DFT results

r2SCAN+rVV10 gives the reaction Si-Si + H2 → Si-H + H-Si of one molecule with one Si-Si bond in SiOₓ (amorphous, x = 1.5, cell formula Si44O66) (at one 2.34 Å bond picked as typical, with the attacked Si bonded to 2 O and 2 Si, and the leaving Si to 4 Si at angles of 96°, 97° and 104° to the bond, before the molecule comes) (remark: the glass is a bond-switching model) a net charge on the attacked Si by Bader partitioning of 1.58 e and a Bader charge q(Si) of the leaving atom of 0.24 e.
r2SCAN+rVV10 gives the reaction Si-O + NH3 → Si-NH2 + H-O of one molecule with one Si-O bond in amorphous Zn2SiO4 network (once reacted, for a typical 1.63 Å bond whose attacked Si has 4 O neighbours and whose leaving O has 1 Si and 2 Zn neighbours at 124° and 129° to the bond) (remark: a learned potential made the glass; other bonds change too; the attacked bond doesn't fully break) a net charge on the attacked Si by Bader partitioning of 3.21 e, a Bader charge q(O) of the leaving atom of -1.38 e, an AIM charge on the nitrogen atom from the reactant molecule of -1.49 e and a net Bader charge on the transferring H of 0.64 e.